Task: estimate the r²SCAN ΔSCF on r²SCAN+rVV10 geometries result for a Hf atom (in C9H21HfO3; bonded to 3 O, and to 2 O of the surface) of the adsorbed product of the step O-H* + Hf(OiPr)4 → O-Hf(OiPr)3* + iPrOH on hydroxylated monoclinic HfO2(-111) surface (2.3 terminal OH/nm², 2.3 bridging OH/nm²) (adsorption density 0.76 nm⁻²) (remark: its lab check passed, but had no case like this; its calibration, in a metal, may not carry over; the product may have lower forms; less sure for a transition metal in a compound).
Answer: Hf 4f7/2 core-electron binding energy (CEBE) from the adsorbate-free substrate's vacuum level on a scale anchored to one measured line 21.25 eV

Task: estimate the r²SCAN ΔSCF on r²SCAN+rVV10 geometries result for a Hf atom (in C6H19AlHfN3O2; bonded to O and 3 N) of the adsorbed product of the step Al-O-H* + Hf(NMe2)4 → Al-O-Hf(NMe2)3* + HNMe2 (earlier: AlMe3 monomer binds at O-H and loses Me as CH4, then H2O replaces the grafted group's Me with OH, releasing CH4 (twice)) on α-cristobalite SiO2(101) surface with 4.9 single silanol groups per nm² (adsorption density 0.61 nm⁻²) (remark: its lab check passed, but had no case like this; its calibration, in a metal, may not carry over; the product may have lower forms; less sure for a transition metal in a compound).
Answer: Hf 4f7/2 core-electron binding energy (CEBE) from the adsorbate-free substrate's vacuum level on a scale anchored to one measured line 20.83 eV

Task: estimate the PBEsol ΔSCF on r²SCAN+rVV10 geometries result for a Hf atom (in C11H24HfN3; bonded to 3 N and 5 C, and to O of the surface) of reacted HfCp(NMe2)3 (turned into C11H24HfN3 (with H from the slab, on O)) on hydroxylated monoclinic ZrO2 (-111) facet with 4.5 μ-OH groups per nm² (adsorption density 0.75 nm⁻²) (remark: its lab check passed, but had no case like this; its calibration, in a metal, may not carry over; other products may be lower; less sure for a transition metal in a compound).
Answer: Hf 4f7/2 core-electron binding energy (CEBE) from the adsorbate-free substrate's vacuum level on a scale anchored to one measured line 20.19 eV

Task: estimate the r²SCAN ΔSCF on r²SCAN+rVV10 geometries result for a Hf atom (in Cl2H2HfN; bonded to N and 2 Cl, and to 4 N of the surface) of the adsorbed product of the step N-HfCl3* + NH3 → N-HfCl2(NH2)* + HCl (earlier: HfCl4 binds at N-H and loses Cl as HCl) on β-Si3N4(0001) slab terminated by 6.0 NH2 and 6.0 NH per square nanometer of surface (adsorption density 0.67 nm⁻²) (remark: its lab check passed, but had no case like this; its calibration, in a metal, may not carry over; the product may have lower forms; less sure for a transition metal in a compound).
Answer: Hf 4f7/2 core-electron binding energy (CEBE) from the adsorbate-free substrate's vacuum level on a scale anchored to one measured line 19.92 eV

Q: What does PBEsol ΔSCF on r²SCAN+rVV10 geometries give for a Hf atom (in Cl3Hf; bonded to 3 Cl, and to 2 F and O of the surface) of reacted HfCl4 (split into Cl3Hf (on F and O) and Cl (on Al)) on amorphous Al2O3 with 7.2 F per nm² (coverage 0.90 per nm²) (remark: its lab check passed, but had no case like this; one small patch, and a learned potential made the glass; the surface is metastable, as it has a lower form; its calibration, in a metal, may not carry over; other products may be lower; less sure for a transition metal in a compound)?
A: The Hf 4f7/2 core-electron binding energy (CEBE) from the adsorbate-free substrate's vacuum level on a scale anchored to one measured line is 23.52 eV.